Q: What does GGA-PBE give for W2Ru3 (space group I4/mmm)?
A: The near-Fermi-level density of states (DOS, window half-width ≈ 0.2 eV) is 0.940 states/eV per atom.

Q: What does r²SCAN give for In₂AsN (space group P-4m2) ((001) plane strained biaxially by -1%) (remark: doubtful)?
A: The near-Fermi-level density of states (DOS, window half-width ≈ 0.2 eV) is 0.111 states/eV per atom.

Q: What does GGA-PBE give for Co₂CS (space group Pmn2₁) ((010) plane strained biaxially by -0.5%)?
A: The near-Fermi-level density of states (DOS, window half-width ≈ 0.2 eV) is 0.758 states/eV per atom, the strain energy Es is 0.623 meV atom⁻¹ and the average in-plane normal stress (+ tensile, − compressive) is -1.668 GPa.

Q: What does GGA-PBE give for HfZrCN (space group P4/mmm) (at 1.5 GPa)?
A: The near-Fermi-level density of states (DOS, window half-width ≈ 0.2 eV) is 0.233 states/eV per atom and the average Fermi velocity is 8.616 10⁵ m/s.

Q: What does GGA-PBEsol give for TaGe₂ (space group I4/mmm) (uniaxially strained by +1% along [100])?
A: The near-Fermi-level density of states (DOS, window half-width ≈ 0.2 eV) is 0.271 states/eV per atom, the average Fermi velocity is 7.923 10⁵ m/s, the strain energy Es is 1.042 meV atom⁻¹ and the uniaxial stress (tension positive) is 2.065 GPa.

Q: What does GGA-PBEsol give for NiCoIn (space group P63/mmc)?
A: The near-Fermi-level density of states (DOS, window half-width ≈ 0.2 eV) is 1.291 states/eV per atom, the spin polarization ratio near the Fermi energy is -47.41 % and the maximum site-projected spin moment is 0.740 μB.

Q: What does GGA-PBE give for Si3Ge2Sn (space group P3m1)?
A: The near-Fermi-level density of states (DOS, window half-width ≈ 0.2 eV) is 0.078 states/eV per atom.

Q: What does GGA-PBE give for hcp Ti (uniaxially strained by +3% along [11-20])?
A: The near-Fermi-level density of states (DOS, window half-width ≈ 0.2 eV) is 1.103 states/eV per atom and the average Fermi velocity is 2.723 10⁵ m/s.

Task: estimate the GGA-PBEsol result for Li₂NiIn (space group F-43m) (ε_biax = +2.4% in the (111) plane, all other strains zero).
Answer: near-Fermi-level density of states (DOS, window half-width ≈ 0.2 eV) 0.478 states/eV per atom, average Fermi velocity 6.621 10⁵ m/s, strain energy Es 7.222 meV atom⁻¹ and average in-plane normal stress (+ tensile, − compressive) 3.456 GPa

Task: estimate the rev-vdW-DF2 result for Ti₄CN (space group I-4m2) (ε_biax = +1% in the (001) plane, all other strains zero).
Answer: near-Fermi-level density of states (DOS, window half-width ≈ 0.2 eV) 0.547 states/eV per atom

Q: What does revPBE give for SnCdTe₂ (space group P-6m2) (at 2 GPa)?
A: The near-Fermi-level density of states (DOS, window half-width ≈ 0.2 eV) is 0.330 states/eV per atom.

Q: What does GFN1-xTB (tight binding) give for NbWS₃Se (space group P3m1) (+2% strain along the [11-20] axis, no transverse cell relaxation)?
A: The near-Fermi-level density of states (DOS, window half-width ≈ 0.2 eV) is 0.785 states/eV per atom, the strain energy Es is 3.219 meV atom⁻¹ and the uniaxial stress (tension positive) is 2.837 GPa.